DFT results

Formula & Space group & System & Theory & Result \\
\hline
tetragonal C$_2$OTi$_6$ & P4$_2$/mnm, #136 & B$_{\mathrm{C}}$ center, 12.5% B & r2SCAN meta-GGA & lattice constant a 4.997 angstrom; lattice parameter c 9.281 angstrom; avg. dopant–NN distance (6 neighbors) 2.160 angstrom; relative change in mean atomic volume 0.855 % \\
orthorhombic AlGa$_3$Li$_2$Sc$_4$ & Amm2, #38 & - & PET-OMAD-S (machine-learned potential) & B$_0$ 61 GPa \\